* elementary step SiBrCl3* + * → SiCl3* + Br* on TaSi2(10-12) with Si termination: rev-vdW-DF2 silicon-bromine distance in the activated complex (bond being broken) 2.36 Å, magnitude of the imaginary frequency at the transition state in the rigid-slab approximation 88 cm⁻¹, total net Bader charge of the adsorbed species in the TS geometry -0.21 e, ZPE correction to the forward barrier -0.02 eV
* elementary step SiBrCl3* + * → SiCl3* + Br* on Mo3Si(110) with Si termination: rev-vdW-DF2 (remark: DFT didn't follow the whole path) silicon-bromine distance in the activated complex (bond being broken) 2.34 Å, magnitude of the imaginary frequency at the transition state in the rigid-slab approximation 88 cm⁻¹, total net Bader charge of the adsorbed species in the TS geometry -0.23 e, ZPE correction to the forward barrier -0.02 eV